crystal; symmetry; case; functional; result
ZrOSe; P4/nmm, #129; start: r²SCAN, carriers: electrons; G0W0@r2SCAN; "electron effective mass m* from single-shot GW along the axis of smallest mass 0.31 m₀; maximum eigenvalue of the G0W0 electron effective mass tensor 19.62 m₀; assured electron density-of-states effective mass (G0W0) 0.97 m₀; G0W0 Fermi surface complexity factor for electrons 3; assured Fermi surface complexity factor for electrons from G0W0 3"
SbI2Cl; P-1, #2; start: r²SCAN, carriers: both; G0W0@r2SCAN; "electron effective mass m* from single-shot GW along the axis of smallest mass 0.52 m₀; maximum eigenvalue of the G0W0 electron effective mass tensor 4.79 m₀; assured electron density-of-states effective mass (G0W0) 1.54 m₀; G0W0 Fermi surface complexity factor for electrons 1.7; assured Fermi surface complexity factor for electrons from G0W0 1.7; minimum directional hole effective mass (G₀W₀) 0.58 m₀"
MgGa2SiAs4; I-42m, #121; start: r²SCAN, carriers: electrons; G0W0@r2SCAN; "electron effective mass m* from single-shot GW along the axis of smallest mass 0.13 m₀; maximum eigenvalue of the G0W0 electron effective mass tensor 0.20 m₀; assured electron density-of-states effective mass (G0W0) 0.13 m₀; G0W0 Fermi surface complexity factor for electrons 1.1; assured Fermi surface complexity factor for electrons from G0W0 0.9"